First-principles data

Task: estimate the MACE-MPA-0 (machine-learned potential) result for Mn2GeSe4 [I-42m, tetragonal] (-2.4% [001] uniaxial strain).
Answer: strain-induced change in total energy 0.673 meV/atom and uniaxial stress σ (positive in tension) -0.312 GPa

Q: What does WC give for C40 chromium disilicide (biaxial ε_∥ = -1.5%, (0001) plane)?
A: The strain-induced change in total energy is 7.781 meV/atom and the mean in-plane stress σ_∥ (positive = tensile) is -7.131 GPa.

Task: estimate the PET-OMAD-S (machine-learned potential) result for MoNbAs3 [C2/m, monoclinic] (biaxial ε_∥ = -0.8%, (100) plane).
Answer: strain-induced change in total energy 1.331 meV/atom and mean in-plane stress σ_∥ (positive = tensile) -1.642 GPa

Q: What does r²SCAN give for baddeleyite-type scandium oxyfluoride (biaxial ε_∥ = -1%, (001) plane)?
A: The strain-induced change in total energy is 2.613 meV/atom and the mean in-plane stress σ_∥ (positive = tensile) is -3.212 GPa.